Computed values

We ran r2SCANh on a substitutional Ta impurity at the vanadium site in H2VO3 in C2/c (x_Ta = 12.5%) (remark: doubtful) and found that its calculated largest energy gap near the Fermi level is 1.244 eV.
We ran HSE06 on a substitutional N impurity at the O site (4-fold site) in Ca2ScMoO6 in C2/m (x_N = 8.33%) and found that its net spin magnetization integrated over the cell is 1 Bohr magnetons and its largest on-site spin moment is 0.799 Bohr magnetons.
When a substitutional Na impurity at the Ca site in Ca2Pt3CuGa4 in P-4m2 (1 of 8 replaced) is calculated with GAM, the density of states within about 0.4 eV of the Fermi energy is 0.451 states/eV per atom.
When YPo in Fm-3m is calculated with HSE06, the density of states within about 0.4 eV of the Fermi energy is 0.677 states/eV per atom.
When a V5Ge(100) slab in Cmmm (6.2 Å thick film) is calculated with r2SCAN, the E_vac − EF is 4.90 eV.
When a HfPdZn2(110) slab in F-43m (8.9 Å thick film) is calculated with r2SCAN, the mean nearest-neighbour distance is 2.646 angstrom, the film thickness measured between the outermost atomic centers is 7.855 angstrom and the shortest interatomic contact is 2.599 angstrom.
When a Zr4Co(010) slab in Ibam (18.9 Å thick film) is calculated with r2SCAN, the γ_surf is 1.55 J/m2.
When Zr5AlC2 in P-6m2 is calculated with r2SCAN, the a is 3.303 angstrom and the unit-cell edge length c is 15.32 angstrom.
When Sn2AgAu3In2Bi2 in P3m1 is calculated with r2SCAN, the heat of formation is -0.01 eV/atom.
When a substitutional Nb impurity at the Hf site (site 1 of 3) in ordered Hf0.6Ti0.4Se1.8Te0.2 in P3m1 (1 of 9 replaced) is calculated with r2SCAN, the density of states within about 0.4 eV of the Fermi energy is 0.282 states/eV per atom.
We ran HSE12s on a CoPd4Al5(101) slab in P4/mmm (5.8 Å thick film) and found that its magnetization M is 0.15 μB per atom.
We ran r2SCAN+D4 on a MgIn2P2(10-10) slab in P63/mmc (13.6 Å thick film) and found that its E_vac − EF is 5.07 eV.